First-principles data

TaSi2 (P6222), Li migration by the vacancy mechanism, on Si's site, paired with a vacancy of Si, rich limits set by the pure elements or spontaneous vacancies, ignoring other compounds
functional: RPBE on r2SCAN geometries
remark: the same calculation in r2SCAN missed its lab check; a lower, disordered structure isn't counted; diffusion in real samples may be far faster
diffusion activation energy at the equilibrium vacancy concentration under Ta-rich conditions: 1.90 eV
diffusion activation energy at the equilibrium vacancy concentration under Si-rich conditions: 2.57 eV

hexagonal N1 Ta1 (No. 187), vacancy-assisted Co migration, Ta-substitutional, in a pair with V_Ta, rich limits at Δμ<sub>i</sub> = 0 or zero vacancy formation energy, whichever is reached first, without other compounds
functional: RPBE on r2SCAN geometries
remark: the same calculation in r2SCAN missed its lab check; diffusion in real samples may be far faster
diffusion activation energy at the equilibrium vacancy concentration under Ta-rich conditions: 5.33 eV
diffusion activation energy at the equilibrium vacancy concentration under N-rich conditions: 3.44 eV

cubic N1 Zr1 (No. 225), vacancy-assisted Sn migration, N-substitutional, in a pair with V_N, rich limits at Δμ<sub>i</sub> = 0 or zero vacancy formation energy, whichever is reached first, without other compounds
functional: optB86b-vdW on r2SCAN geometries
remark: the same calculation in r2SCAN missed its lab check; diffusion in real samples may be far faster
diffusion activation energy at the equilibrium vacancy concentration under Zr-rich conditions: 2.96 eV
diffusion activation energy at the equilibrium vacancy concentration under N-rich conditions: 5.78 eV

cubic Mo (No. 229), vacancy-assisted W migration, Mo-site substitutional–vacancy pair, vacancy also on the Mo site
functional: r²SCAN
remark: this method missed its lab check on differences between solutes
activation energy for diffusion including vacancy formation, thermal equilibrium vacancies: 4.75 eV
activation energy for diffusion with a frozen-in vacancy concentration: 1.64 eV

hexagonal Ru (No. 194), vacancy-assisted Al migration, Ru-site substitutional–vacancy pair, vacancy also on the Ru site
functional: optB86b-vdW on r2SCAN geometries
remark: the same calculation in r2SCAN missed its lab check on differences between solutes
activation energy for diffusion including vacancy formation, thermal equilibrium vacancies: 4.75 eV
activation energy for diffusion with a frozen-in vacancy concentration: 1.82 eV

MoSi2 (I4/mmm), Ta migration by the vacancy mechanism, on Mo's site, paired with a vacancy of Mo, rich limits set by the pure elements or spontaneous vacancies, ignoring other compounds
functional: RPBE on r2SCAN geometries
remark: the same calculation in r2SCAN missed its lab check; may not be converged with the cell's size; a structure wasn't relaxed in its final electronic state; an upper bound; diffusion in real samples may be far faster
diffusion activation energy at the equilibrium vacancy concentration under Mo-rich conditions: 9.43 eV
diffusion activation energy at the equilibrium vacancy concentration under Si-rich conditions: 8.05 eV

tetragonal Mo2 N1 (No. 141), vacancy-assisted Si migration, Mo-substitutional, in a pair with V_Mo, rich limits at Δμ<sub>i</sub> = 0 or zero vacancy formation energy, whichever is reached first, without other compounds
functional: optB86b-vdW on r2SCAN geometries
remark: the same calculation in r2SCAN missed its lab check; the host's order may not be its lowest; the perfect host can distort, which makes this less sure; may not be converged with the cell's size; diffusion in real samples may be far faster
diffusion activation energy at the equilibrium vacancy concentration under Mo-rich conditions: 2.62 eV
diffusion activation energy at the equilibrium vacancy concentration under N-rich conditions: 2.37 eV

cubic Al1 Ni1 (No. 221), vacancy-assisted Fe migration, Al-substitutional, in a pair with V_Al, rich limits at Δμ<sub>i</sub> = 0 or zero vacancy formation energy, whichever is reached first, without other compounds
functional: r²SCAN
remark: this method missed its lab check; diffusion in real samples may be far faster
diffusion activation energy at the equilibrium vacancy concentration under Ni-rich conditions: 3.15 eV
diffusion activation energy at the equilibrium vacancy concentration under Al-rich conditions: 4.21 eV

cubic Cu (No. 225), vacancy-assisted Ir migration, Cu-site substitutional–vacancy pair, vacancy also on the Cu site
functional: r²SCAN
remark: this method missed its lab check on differences between solutes
activation energy for diffusion including vacancy formation, thermal equilibrium vacancies: 2.65 eV
activation energy for diffusion with a frozen-in vacancy concentration: 1.49 eV

tetragonal Al3 Ti1 (No. 139), vacancy-assisted Ta migration, Al-substitutional, in a pair with V_Al, rich limits at Δμ<sub>i</sub> = 0 or zero vacancy formation energy, whichever is reached first, without other compounds
functional: optB86b-vdW on r2SCAN geometries
remark: the same calculation in r2SCAN missed its lab check; a lower, disordered structure isn't counted; an upper bound; diffusion in real samples may be far faster
diffusion activation energy at the equilibrium vacancy concentration under Ti-rich conditions: 2.84 eV
diffusion activation energy at the equilibrium vacancy concentration under Al-rich conditions: 3.38 eV

V2AlC (P63/mmc), Si migration by the vacancy mechanism, on Al's site, paired with a vacancy of Al
functional: optB86b-vdW on r2SCAN geometries
remark: the same calculation in r2SCAN missed its lab check; diffusion in real samples may be far faster
Q with thermal equilibrium vacancies (relative to bulk Al): 3.48 eV

cubic C1 Ta1 (No. 225), vacancy-assisted Si migration, Ta-substitutional, in a pair with V_Ta, rich limits at Δμ<sub>i</sub> = 0 or zero vacancy formation energy, whichever is reached first, without other compounds
functional: optB86b-vdW on r2SCAN geometries
remark: the same calculation in r2SCAN missed its lab check; a saddle isn't fully relaxed; diffusion in real samples may be far faster
diffusion activation energy at the equilibrium vacancy concentration under Ta-rich conditions: 7.45 eV
diffusion activation energy at the equilibrium vacancy concentration under C-rich conditions: 6.85 eV